Simulation summary

At the DFT-r2SCAN level, the B<sub>Al</sub>–Va<sub>N</sub> pair in wurtzite AlN (charge +3, Cs symmetry, local vibrational mode: the highest of 2) shows a proportion of the vibrational mode's kinetic energy localised on the boron of the defect of 0.58, a kinetic energy distribution (KED) fraction for the more strongly contributing of 2 N atoms located 1.52 Å from the defect B of 0.13, a KE(N)/KE(mode) for N at 1.52 Å from defect B (lower ratio of 2 such atoms) of 0.10, a mode kinetic energy fraction on N at 1.54 Å from the defect's B of 0.02 and an angle of the mode eigenvector to the crystallographic c axis at the defect's boron atom of 84 deg.

According to ωB97X-D3(BJ), gaseous TaCl4(hfac)⁺ (doublet, cation of: tetrachloro(hexafluoroacetylacetonato)tantalum) has a Ta partial atomic charge (Hirshfeld) of 0.62 e, a least positive chlorine partial atomic charge (Hirshfeld) of -0.10 e, a maximum Hirshfeld atomic charge q<sub>max</sub>(Cl) of 0.01 e, a Hirshfeld charge of the hexafluoroacetylacetonato ligand of 0.55 e, a Hirshfeld N<sub>α</sub> − N<sub>β</sub> for the Ta atom of 0.00 and a lowest spin population on an individual chlorine atom from Hirshfeld analysis of 0.00.

At the ωB97M-V/SMD//B3LYP-D4 level, the transition state in the aqueous oxidation of the Ge-Ge bond of GeH(GeH3)2-GeH3 (a cluster model of germanium) by H2O2 with HF (3 further explicit waters, etchant at 1 mol/L, its parts already together, one-step oxidation; at this point: 2 Ge-O bonds form, Ge-Ge breaks, O-O breaks and H transfer) (remark: probably too high, as this functional overestimates saddles with a long O-O bond) shows a Ge-Ge Wiberg bond order (bond to the leaving group) of 0.70, an IAO charge on the central Ge atom of 0.12 e, an IAO charge on the leaving Ge of 0.38 e and a Wiberg bond order of the Ge–O bond being formed of 0.23.

At the RPBE//r2SCAN+rVV10 level, the etch step I(g) → I (on its neighbour Ge), with the surface's Ge-Ge (the named bond) parted, and Ge-H formed (the first reaction of I• near the Ge-Ge dimer bond of (*Ge)2(*GeH)GeI) on Ge(100)-(2×1) slab fully H-capped at the dimers, one H per dimer atom (1.28 nm² surface cell) (remark: r2SCAN+rVV10 missed its lab check on barriers; a barrierless path may exist; another bond may react more easily; its electronic state is in doubt; semilocal DFT tends to lower or remove radicals' barriers) shows a reverse barrier of 0.51 eV.

At the HISS level, interstitial H near the β-Ga<sub>2</sub>O<sub>3</sub>(-201)/a-Al<sub>2</sub>O<sub>3</sub> interface (0.2 Å into the β-Ga2O3 from interface 1, bonded to 1 O at charge +1, bonded to 3 Al at charge -1) (remark: one site in one model; one charge is only metastable; the same calculation in HSE06 missed its lab check) shows a defect transition energy (+1/0) measured upward from the top of the β-Ga<sub>2</sub>O<sub>3</sub> valence band of 6.78 eV.

At the r2SCAN ΔSCF on r2SCAN+rVV10 geometries level, a C atom (bonded to H and 2 C, and to Si of the surface) of intact adsorbed MgCp2 on surface of dried amorphous SiO<sub>2</sub>, with exposed Si atoms under strain and 1.4 free OH per square nanometre (coverage = 0.69/nm2) (remark: its lab check passed, but had no case like this; one small patch, and a learned potential made the glass; the surface is metastable, as it has a lower form; partly dissociated, with a bond stretched by over 18%; at best metastable, as a reacted form is lower) shows a binding energy E<sub>b</sub> of the carbon 1s level with respect to the vacuum level of the surface without adsorbates (calibrated to one measured line) of 290.70 eV.

According to DFT-r2SCAN, the W adatom on Si-terminated C11b WSi2(112) (top atoms shifted to the lowest form found in the cut's own cell) (remark: this method missed its lab check on pure metals' adatoms; its lowest form is W on Si's site plus Si adatom; a lower path may exist; may depend on the cell's size; uses lower magnetic states in which it wasn't relaxed; this form of the face wouldn't be stable in equilibrium; may not be converged with the cell's size) has an activation energy for diffusion along [11-1] (formation + migration), stoichiometric crystal at 300 °C of 4.10 eV and an E<sub>f</sub> + E<sub>m</sub>, diffusion ⊥ [11-1], stoichiometric, 300 °C of 4.02 eV.

According to DFT-r2SCAN, a single oxygen vacancy near the interface between (100)-oriented orthorhombic HfO<sub>2</sub> and the amorphous Al<sub>2</sub>O<sub>3</sub> beneath it (o-HfO<sub>2</sub>, d = 2.8 Å from interface 2, 4 Hf neighbours) (remark: one site in one model; a nearby site is lower; a lower state of another sort isn't counted; the same calculation in HSE06 missed its lab check) has an effective correlation energy U for defect charge q = +1 of -0.03 eV.

At the ωB97M-V/SMD//B3LYP-D4 level, aqueous H<sub>3</sub>O⁺-assisted acid hydrolysis of the Si-H bond in the Si model cluster SiH<sub>2</sub>(SiH<sub>3</sub>)-H (direct reaction in 1 M etchant without forming an adduct, 3 extra explicit solvent waters) (remark: this method missed its lab check; a structure keeps a stray imaginary mode; probably too high, as the hydronium must stay beside the bond) shows an electronic energy of the product complex relative to the isolated reactants of -39.9 kJ mol⁻¹.

At the RPBE ΔSCF on r2SCAN+rVV10 geometries level, an N atom (in C4H12N2Si; bonded to 2 C and Si) of reacted SiH2(NMe2)2 (split into C4H12N2Si (on Ir) and 2 × H (on Ir)) on clean Ir(111) surface (coverage = 0.98/nm2) (remark: not checked against measurements; other products may be lower) shows a core-level N 1s binding-energy shift (relative to N bonded to 2 C and Si in gaseous SiH2(NMe2)2, after adding the adsorbate-free surface's work function) of -0.36 eV.

According to DFT-HSE06, an added As atom (bonded to 2 O at 1.77 Å and 1 Si at 2.45 Å; 1.5 Å into the amorphous SiO2 from the interface) at a Si dangling bond (backed by two O and one Si) with As in place of the Si (charge 0; 1.5 Å into the amorphous SiO2 from the interface) in a stack of Si(110) with an overlayer of SiO<sub>2</sub> (remark: one small model of the interface) has a ground-state IAO charge of As of 0.94 e.

According to RPBE on rescaled rev-vdW-DF2 geometries, inward migration of nitrogen at the Si/Ti-terminated (210) surface of TiSi (axes b < c < a, the most weakly bound atom of an adsorbed layer of 5.1 N atoms/nm² (5 per cell), with the others left on the surface, from its most stable site up to 2.15 Å deep to that 2.15 to 4.3 Å deep) (remark: not checked against measurements) has an overall electronic energy barrier (w/o ZPVE) of 1.62 eV.

At the DD-PBE0 on HSE06 geometries level, Cu<sub>Ga</sub> in zinc-blende GaP (charge -1, spin 1/2, about C1 symmetry, nucleus: P with 1 Cu at 2.29 Å and 3 Ga at 2.32 to 2.35 Å, 2.29 Å from the atom with the most spin) (remark: the isotropic part lacks core polarization) shows a ³¹P isotropic hyperfine interaction a<sub>iso</sub> of 35.2 MHz and a ³¹P anisotropic hyperfine coupling constant b (A∥ = a + 2b) of 20.4 MHz.

At the DFT-r2SCAN level, TiAl [P4/mmm] (L1₀, equal biaxial tensile strain in (110), normal direction relaxed) (remark: past the first instability in r2SCAN) shows a strain energy E<sub>s</sub> at biaxial strain ε = 6% of 77.9 meV/atom, a strain energy E<sub>s</sub> at biaxial strain ε = 8% of 133.6 meV/atom, a strain energy E<sub>s</sub> at biaxial strain ε = 10% of 201.0 meV/atom, a strain energy E<sub>s</sub> at biaxial strain ε = 12% of 278.4 meV/atom, a strain energy E<sub>s</sub> at biaxial strain ε = 14% of 363.8 meV/atom and a strain energy E<sub>s</sub> at biaxial strain ε = 16% of 455.4 meV/atom.

According to r2SCAN+rVV10 on rev-vdW-DF2 geometries, an ordered monolayer of the amine C18H39N (R-NH2 → RNH2*, R = octadecyl) on pristine tetragonal W<sub>2</sub>N (001), isostructural with β-Mo<sub>2</sub>N (5.46 × 10¹⁴ molecules/cm², 1 per cell) (remark: not checked against measurements) has a bare-substrate work function of 3.92 eV.

At the PBEsol on HSE06 geometries level, the N<sub>O</sub>–Ti<sub>Hf</sub> pair in HfSiO<sub>4</sub> [I4<sub>1</sub>/amd] (charge 0, spin 1/2, about Cs symmetry, nucleus: O with 1 Si at 1.62 Å and 2 Hf at 2.11 to 2.26 Å, 2.84 Å from the atom with the most spin, mean of 2 alike) shows an isotropic hyperfine parameter a for ¹⁷O of -0.97 MHz, a ¹⁷O anisotropic HFCC A<sub>aniso</sub> (A∥ = A<sub>iso</sub> + 2A_aniso) of -3.23 MHz and an integrated spin magnetization in the atom's Voronoi volume of 0.018 electrons.

According to PBEsol ΔSCF on r2SCAN geometries, an O atom (bonded to 1 Mg at 2.06 Å and 3 Zr at 2.10 to 2.30 Å; bonded to the added Mg; 4.4 Å into the monoclinic ZrO2(010) from the electrode's outer plane) at Mg on Zr's site (3.2 Å into the monoclinic ZrO2(010) from the electrode's outer plane) in a stack of monoclinic ZrO2(010) between TiN(001) electrodes with 5.5 more O per nm² (remark: atoms' shifts narrowly missed their lab check; one small model of the interface; includes a wider rearrangement of the stack; the shift's zero is unsure by a few tenths of an eV) has a binding-energy shift of the O 1s photoelectron line from its mean position in defect-free m-ZrO<sub>2</sub>(010) at 3–5.5 Å from the metal of 0.13 eV, an initial-state O 1s binding-energy shift with respect to the mean peak position 3–5.5 Å from the metal in monoclinic ZrO<sub>2</sub>(010) without the defect of -0.07 eV and a final-state part of the O 1s CLS vs. the mean line in pristine m-ZrO<sub>2</sub>(010) at 3–5.5 Å from the metal of 0.20 eV.

At the DFT-r2SCAN level, crystalline germanium (Fd-3m) with 3.4×10²⁰ cm⁻³ of zinc impurities occupying 0.781% of the lattice sites (non-SOC calculation, ordered array of neutral impurities, host at its undoped r2SCAN lattice constants, conduction band edge defined at L) (remark: not checked against measurements) shows an undoped-host Γ-valley offset E<sub>Γ</sub> − E<sub>c</sub> of -0.061 eV, a change with doping in the energy of the zone-centre valley relative to the conduction band edge of 0.007 eV, an energy separation of the Δ valley at 0.81 ΓX from the conduction band edge in the undoped material of 0.346 eV and a change with doping in the height above the conduction band edge of the valley lying 0.81 of the way from Γ to X of -0.002 eV.

According to HSE06 ΔSCF on r2SCAN+rVV10 geometries, a surface O atom (bonded to 2 Al, and to Ga of the adsorbate; 0.2 Å below the adsorbate-free surface's top heavy atom) beside reacted GaMe3 (split into C2H6Ga (on O) and CH3 (on Al)) on bare non-crystalline Al<sub>2</sub>O<sub>3</sub> (coverage = 0.90/nm2) (remark: its lab check passed, but had no case like this; one small patch, and a learned potential made the glass; other products may be lower) has a binding energy E<sub>b</sub> of the oxygen 1s level with respect to the vacuum level of the surface without adsorbates (calibrated to one measured line) of 536.19 eV and an O 1s core-level shift with respect to the substrate line of -0.64 eV.

At the RPBE on rescaled r2SCAN geometries level, the S–vacancy complex in Al [Fm-3m] (remark: not checked against measurements) shows a log₁₀(N<sub>vac</sub>/N<sub>host</sub>) for a trapped S fraction of 0.5 at T = 100 °C of -24.5, a log₁₀(N<sub>vac</sub>/N<sub>host</sub>) for a trapped S fraction of 0.5 at T = 400 °C of -14.3 and a log₁₀(N<sub>vac</sub>/N<sub>host</sub>) for a trapped S fraction of 0.5 at T = 800 °C of -9.6.

According to DFT-HSE06, interstitial H in amorphous In-Ga-Sn-Zn oxide (In:Ga:Sn:Zn = 2:1:1:2) (sample-averaged) (remark: a learned potential made the glass; the activation energy is too high, to judge by measurements on In-Ga-Zn oxides) has a long-range E<sub>m</sub> from the lowest-energy site in the +1 charge state of 1.39 eV.

At the DFT-r2SCAN level, Sn substituted at the Mo position in non-crystalline MoN (site average) (remark: not checked against measurements; a learned potential made the glass) shows an E<sub>sub</sub> with μ_Sn and μ_Mo set to the bulk elements of 2.79 eV.

At the DFT-r2SCAN level, an O atom (bonded to 3 In and 1 Zn; 3.18 Å from the defect) at an O vacancy holding two H (charge 0; as two H on metals; the missing O was bonded to 3 In; nearest metals In at 1.8 Å, In at 2.3 Å, In at 2.4 Å, In at 3.1 Å and In at 3.3 Å) in amorphous InZnO_x (In/Zn = 5/1) (remark: such values missed their lab check; a learned potential made the glass) shows a NQCC C_Q for ¹⁷O of 2.21 MHz and a quadrupole asymmetry parameter η of 0.79.

At the transition-state theory on r2SCAN+rVV10 level, the reaction Si-C + CH3OH → Si-OCH3 + H-C of one molecule with one Si-C bond in Si<sub>40</sub>O<sub>40</sub>N<sub>18</sub>C<sub>10</sub>H<sub>14</sub> model of amorphous SiOCN with 11 at.% hydrogen (representative scissile bond of 1.84 Å, attacked Si center bearing 1 O and 3 C, departing C bearing 2 H and 2 Si, angled 105°, 109° and 114° from that bond) (remark: not checked against measurements; the glass is a bond-switching model; no tunnelling or back reaction) shows a pre-exponential factor including the ZPE term at 25 °C (log10 of the value in s⁻¹) of 12.4, a decadic logarithm of the rate coefficient in s⁻¹ for a molecule in the site neighbouring the bond at 400 °C of -14.4, a log10 of the reaction rate per bond in s⁻¹ at 400 °C, in equilibrium with the gas at 1 bar of -16.4, a pre-exponential factor including the ZPE term at 400 °C (log10 of the value in s⁻¹) of 11.4, a decadic logarithm of the rate coefficient in s⁻¹ for a molecule in the site neighbouring the bond at 900 °C of -3.7 and a log10 of the reaction rate per bond in s⁻¹ at 900 °C, in equilibrium with the gas at 1 bar of -7.8.

At the r2SCAN+rVV10 level, the reaction Ga* + 3 F* + 2 CH3SH(g) → Ga vacancy + GaF(SCH3)2(g) + 2 HF(g) at a top Ga atom (originally bonded to 5 F) on GaF<sub>3</sub>(01-12) at its fivefold site (2.01 nm² surface cell) (remark: this method missed its lab check on which materials etch) shows an overall reaction energy per atom removed of 4.33 eV.

According to r2SCAN+rVV10, a surface Ru atom (bonded to H and 9 Ru; level with the adsorbate-free surface's top heavy atom) beside intact adsorbed Ti(OiPr)4 on clean Ru(0001) surface (coverage = 0.63/nm2) has a Ru–H bond length of 2.05 Å, a minimum Ru–Ru bond length of 2.55 Å and a longest Ru–Ru bond length of 2.75 Å.

According to DFT-HSE06, N<sub>O</sub> in HfZrO<sub>4</sub> [Pc] (at an O site coordinated by 2 Hf and 1 Zr (mean distance 2.11 Å), magnetic moment 1 μB in charge state +2 and 0 μB in charge state +1, metastable configuration in charge state +1) (remark: such energies were too low in their lab check) has a vertical emission energy for radiative electron capture at charge state +2 of 2.23 eV and a vertical optical transition energy for electron ionization at q = +1 of 4.71 eV.

At the DFT-r2SCAN level, Ga on Re's site in Re [P63/mmc] shows a Bader charge on Ga of 0.17 e, a local magnetic moment on Ga of 0 Bohr magnetons, a relaxation volume ΔV<sub>rel</sub> of -0.3 Å^3 and a shortest Ga-Re interatomic distance of 2.76 Å.

At the DFT-r2SCAN level, a substitutional H on an O site in amorphous indium tin oxide (In/Sn = 1/1) (over 5 sampled electron-trap-capable sites, E<sub>C</sub> − E<sub>F</sub> = 0 eV) (remark: a learned potential made the glass; not checked against measurements) shows a fraction of sites with thermodynamically stable charge state +1 of 100 %.

At the DFT-r2SCAN level, the F-43m CdTe host with arsenic incorporated at 6.25% of the tellurium lattice positions (9.0×10²⁰ cm⁻³) (periodic neutral dopants, pristine r2SCAN+rVV10 cell) (remark: the same calculation in HSE06 missed its lab check) shows a relative change in the optical effective mass due to spin-orbit coupling for the undoped host at the same hole density in the rigid-band approximation of 15 %.

At the DFT-r2SCAN level, an O atom (bonded to 2 In and 2 Zn at 2.05 to 2.16 Å) in amorphous oxide with a metal composition of In:Ga:Zn = 2:1:3 (quenched structure 4, no defects) (remark: such values missed their lab check; a learned potential made the glass) shows a NQCC C_Q for ¹⁷O of 1.34 MHz and a quadrupole asymmetry parameter η of 0.33.

According to PBE0-D3(BJ)//ωB97X-D3(BJ), the insertion Ta(CH<sub>3</sub>)<sub>3</sub>Cl<sub>2</sub>(g) + SiHCl(g) → Ta(SiHClCH<sub>3</sub>)(CH<sub>3</sub>)<sub>2</sub>Cl<sub>2</sub>(g) (remark: the same calculation in ωB97M-V missed its lab check on transition metals' reaction enthalpies) has a heat of reaction ΔH at 298 K of -221.5 kJ mol⁻¹.